[PBE0-D3(BJ)//ωB97X-D3(BJ)] gas-phase dissociative electron attachment e⁻ + AlH2(NEt2) → AlH2⁻ + NEt2 (remark: not checked against measurements): 0 K thermochemical limit for the reaction = 2.78 eV
[harmonic transition-state theory on optB88-vdW//rev-vdW-DF2] H2O(a) → OH(a) + H(a) on the Ru(10-11) facet (remark: the same calculation in rev-vdW-DF2 missed its lab check on barriers): log10 of the rate constant of the forward reaction in s⁻¹ at 200 °C = 6.7, log10 of the rate constant of the forward reaction in s⁻¹ at 300 °C = 7.6, log10 of the rate constant of the forward reaction in s⁻¹ at 400 °C = 8.3, log10 kb (s⁻¹ per site, unit coverages) at 300 °C = 1.3, log₁₀ of the surface reaction probability per collision from the gas phase at 300 °C = -1.9
[r²SCAN+rVV10] Al2O3 (amorphous, 7.2 surface OH per nm²), surface O atom (bonded to Al, and to Si of the adsorbate; accepting an H bond from O; 0.4 Å below the adsorbate-free surface's top heavy atom) beside reacted SiMe3Cl (split into C3H9Si (on O) and Cl (with no bond to the surface)), coverage 0.90 × 10¹⁴ cm⁻² (remark: one small patch, and a learned potential made the glass; the surface is metastable, as it has a lower form; other products may be lower): O–Al bond length = 1.72 Å, O–Si bond length to the adsorbate = 1.64 Å, H···acceptor distance of the hydrogen bond accepted from O = 1.91 Å
[HSE06] YTe3 (Cmcm), r²SCAN meta-GGA geometry, axes labelled b, c, a from longest to shortest (remark: without dispersion, so weakly bound layers or chains may lie too far apart): mean Fermi velocity vF = 17.1 ×10⁵ m/s
[r²SCAN on PBEsol geometries] amorphous Mo80Al20, melt-quenched (remark: one sample is partly crystalline; not fully relaxed; a learned potential made the glass): DOS at the Fermi level = 0.68 states/(eV atom)
[optB88-vdW//r²SCAN+rVV10] bare NiSi(010) slab cut from the Pnma cell with b as its shortest edge, reaction Ru(tmm)(CO)3 → Ru(tmm)(CO)2* + CO* (Ru(tmm)(CO)3 = tricarbonyl(trimethylenemethane)ruthenium) at a full inhibitor layer of (dimethylamino)trimethylsilane (bound by SiMe3(NMe2) → SiC5H14N* + ½ H2; 0.9 per nm²), slab cell with a surface area of 1.13 nm² (remark: not checked against measurements; the slab has a lower form): saddle-point energy relative to the isolated reactants = -0.67 eV, activation energy from the adsorbed state = 0.18 eV, inhibitor-induced shift in transition-state energy (inhibited minus uninhibited surface, each at its best site) = 0.46 eV, reaction energy with the products still adsorbed, referenced to the separated reactants = -1.72 eV
[HSE06 on r²SCAN geometries] amorphous indium gallium zinc oxide with an atomic ratio of In:Ga:Zn = 1:2:1, Ga atom (bonded to 4 O; 3.28 Å from the defect) at an O vacancy holding one H (charge -1; as H on metal; the missing O was bonded to 1 In, 2 Ga and 1 Zn; nearest metals Ga at 1.6 Å, In at 1.8 Å, Ga at 2.1 Å, Zn at 2.6 Å and Zn at 3.6 Å) (remark: such values missed their lab check; a learned potential made the glass; metals trap two of the electrons, and in HSE06 such forms are almost never as stable as charge +1): C_Q(⁷¹Ga) = -10.3 MHz
[r2SCAN] cubic CeO2, substitutional Mg impurity at the Ce site (remark: this charge state isn't settled): net atomic charge of Mg from Bader analysis, defect charge state +4 = 1.78 e, net atomic charge of Mg from Bader analysis, defect charge state +3 = 1.78 e, net atomic charge of Mg from Bader analysis, defect charge state +1 = 1.77 e, net atomic charge of Mg from Bader analysis, defect charge state 0 = 1.78 e, net atomic charge of Mg from Bader analysis, defect charge state -2 = 1.79 e
[r²SCAN-D4//ωB97X-D3(BJ)] dissociative electron attachment to gas-phase InOI yielding O⁻ and InI (remark: not checked against measurements): 0 K thermochemical limit for the reaction = 1.04 eV
[LDA] layered hexagonal (held flat) Ga0.75Sc0.25N with Gd on 2.08% of the cation sites, stress-free, one quasi-random Ga35Sc12GdN48 cell (remark: not checked against measurements): unit-cell dimension a = 3.405 Å, unit-cell parameter c = 4.528 Å
[LDA] Ca/Ge co-substituted wurtzite AlN with cation-site fractions of 25% Ca and 25% Ge, stress-free, Al24Ca12Ge12N48 SQS supercell, one configuration (remark: the same calculation in r2SCAN+rVV10 missed its lab check): electronic dielectric constant in the basal plane = 5.31, optical dielectric constant along the c-axis = 5.41
[ωB97M-V//ωB97X-D3(BJ)] YI⁻ formation by gas-phase elimination of atomic I from YI2⁻ (remark: not checked against measurements; includes a large, rough spin-orbit shift): E_diss at 0 K = 4.50 eV